| Formula | System | Functional | Remark | Ligand-uptake reaction energy [eV] |
|---|---|---|---|---|
| surface-fluorinated α-Al$_2$O$_3$(0001), 15.3 F nm⁻² | reaction Al* + F* + iPrOH(g) → Al(OiPr)* + HF(g) at a top Al atom (originally bonded to 3 O and 3 F), A = 1.37 nm² per surface cell | RPBE//r2SCAN+rVV10 | not checked against measurements | 0.93 |